DFT results

amorphous SiO2 with 4.1 OH per nm², reaction O-H* + O-Ni(iPr-amd)* → (O)2Ni* + HiPr-amd (later ligand exchange; following O-H* + Ni(iPr-amd)2 → O-Ni(iPr-amd)* + HiPr-amd; the grafted Ni is bonded to one O of the surface; iPr-amd = N,N'-diisopropylacetamidinato), 1.45 nm² cell; transition-state theory on HSE06-D3(BJ)//r²SCAN+rVV10 (remark: r2SCAN+rVV10 missed its lab check on barriers; may be largely strain; one patch of a glass that a learned potential made; the products lie above the transition state); log10 of the rate constant of crossing the barrier in s⁻¹ (100 °C) 11.1; log10 of the rate constant of crossing the barrier in s⁻¹ (200 °C) 11.5; log10 of the rate constant of crossing the barrier in s⁻¹ (300 °C) 11.7; log10 of the rate constant of crossing the barrier in s⁻¹ (400 °C) 11.8